Computed values

Crystal	Symmetry	Theory	Result
monoclinic Br6 K2 Rb1 Tl3	No. 12	r2SCAN+SOC	electronic band gap at the r2SCAN+SOC level 3.44 eV
CaPb<sub>2</sub>PtO<sub>6</sub>	Cmmm, No. 65	r2SCAN	Bader partial charge averaged over Ca sites 1.63 e; Bader partial charge averaged over Pb sites 2.04 e; Bader partial charge averaged over Pt sites 0.98 e; Bader partial charge averaged over O sites -1.11 e
MgRuBi	P4/nmm, No. 129	r2SCAN	stiffness matrix element C<sub>11</sub> 164 GPa; stiffness matrix element C<sub>12</sub> 44.7 GPa; stiffness matrix element C<sub>13</sub> 41.8 GPa; stiffness matrix element C<sub>33</sub> 128 GPa; stiffness matrix element C<sub>44</sub> 18.9 GPa; stiffness matrix element C<sub>66</sub> 64.6 GPa
ScAuSi	P-6m2, No. 187	r2SCAN	Sc 3d orbital occupancy per atom 2.0; centre of gravity of the occupied Sc 3d states with respect to the Fermi energy -3.07 eV; Au 5d orbital occupancy per atom 9.5; centre of gravity of the occupied Au 5d states with respect to the Fermi energy -6.39 eV; Si 3p orbital occupancy per atom 3.2; centre of gravity of the occupied Si 3p states with respect to the Fermi energy -4.23 eV
Rb<sub>2</sub>CuAsCl<sub>6</sub>	Fm-3m, No. 225	r2SCAN+SOC	energy separation of the spin-split valence bands 0.00 meV; linear spin-splitting coefficient for holes 0.00 eV Å; conduction-band spin splitting 0.00 meV; SOC-induced spin-splitting parameter α (conduction band) 0.00 eV Å
W<sub>3</sub>FeB<sub>3</sub>	Cmcm, No. 63	r2SCAN	plasma frequency 4.00 eV; square root of the mean-square Fermi velocity 4.18 ×10⁵ m/s; ρ·λ 14.0 ×10⁻¹⁶ Ω m²; minimum plasma frequency 3.61 eV; ω<sub>p</sub>,max 4.26 eV; ρ<sub>0λ</sub> along the best axis 12.7 ×10⁻¹⁶ Ω m²
Co<sub>2</sub>PdPt<sub>8</sub>	C2/m, No. 12	r2SCAN	(ρλ)_max (worst transport axis) 13.5 ×10⁻¹⁶ Ω m²; charge-current spin polarization P<sub>j</sub> 7 %
Sc<sub>5</sub>Pt<sub>2</sub>As	I4/mcm, No. 140	r2SCAN	Sc–Pt nearest-neighbor distance 2.68 Å; Sc–As nearest-neighbor distance 2.95 Å
TiCo<sub>2</sub>Ni	P4/mmm, No. 123	r2SCAN	shear modulus G 99.2 GPa; Young's modulus of elasticity 254 GPa; Poisson's coefficient ν 0.28; volumetric mass density 8.06 g/cm3; K 189 GPa; Ranganathan–Ostoja-Starzewski anisotropy index 0.84
NiPdSe3	P21/m	r2SCAN	⟨ε<sub>2</sub>^inter⟩ (800–2500 nm) 26
La<sub>2</sub>SiO<sub>4</sub>(CN<sub>2</sub>)	P-1, No. 2	r2SCAN	VB1–VB2 splitting 0.14 eV
LaYGaSi	Amm2, No. 38	r2SCAN	Bader partial charge averaged over La sites 1.23 e; Bader partial charge averaged over Y sites 1.53 e; Bader partial charge averaged over Ga sites -1.16 e; Bader partial charge averaged over Si sites -1.61 e